Simulation summary

Q: What does r²SCAN+rVV10 give for a hexagonal MoS$_{2}$(0001)/rhombohedral Sb$_{2}$Te$_{3}$(0001) junction?
A: The work of separation (WoS) is 0.273 J m⁻², the minimum atom–atom distance between film and substrate is 3.53 Å and the interfacial dipole is 0.150 eV.

Q: What does r²SCAN+rVV10 give for a cubic Ar(110)/cubic ScF$_{3}$(110) junction, coincidence cell 2?
A: The work of separation (WoS) is 0.0563 J m⁻², the minimum atom–atom distance between film and substrate is 3.29 Å and the interfacial dipole is 0.0168 eV.

Task: estimate the r²SCAN+rVV10 result for P-3m1 Pr2O2Se(0001) on F-43m GaAs(111)B.
Answer: work of separation (WoS) 0.980 J m⁻², minimum atom–atom distance between film and substrate 1.83 Å and interfacial dipole -0.795 eV

Task: estimate the r²SCAN+rVV10 result for Pm-3m LaZn(110) on I-42d AgGaSe2(101).
Answer: minimum atom–atom distance between film and substrate 2.41 Å and interfacial dipole -1.43 eV